First-principles data

Task: estimate the HSE06 result for the (110) surface of rubidium gold carbide (RbAuC₂) (#123) (slab thickness = 9.5 Å).
Answer: surface energy 0.13 J/m2

Task: estimate the MACE-MPA-0 (machine-learned potential) result for the (100) surface of SrCoNiP2 (I-4m2) (5.7 Å film).
Answer: surface energy 1.24 J/m2

Q: What does LDA give for the (112̄0) surface of zirconium vanadium indium carbide (Zr₃VIn₂C₂) (#156) (slab thickness = 6.5 Å) (remark: doubtful: it includes the strain energy of another functional's geometry)?
A: The surface energy is 2.15 J/m2.

Q: What does PBEsol give for the (112̄0) surface of strontium rhodium fluoride (SrRhF₆) (#166) (slab thickness = 3.6 Å)?
A: The surface energy is 0.19 J/m2.

Q: What does SevenNet-0 (machine-learned potential) give for the (001) surface of Sc6Ru5Ag (Immm) (13.5 Å film)?
A: The surface energy is 1.49 J/m2.

Q: What does WC give for the (100) surface of Au4Cu3 (I4/mmm) (4.4 Å film) (remark: doubtful: it includes the strain energy of another functional's geometry)?
A: The surface energy is 1.70 J/m2.

Q: What does vdW-DF2 give for the (101̄0) surface of MoCo₅ intermetallic (#189) (slab thickness = 3.8 Å) (remark: doubtful: it includes the strain energy of another functional's geometry)?
A: The surface energy is 2.14 J/m2.

Q: What does PBEsol give for Ca₈PN₄(001) surface (#216) (slab thickness = 5.2 Å)?
A: The surface energy is 0.51 J/m2.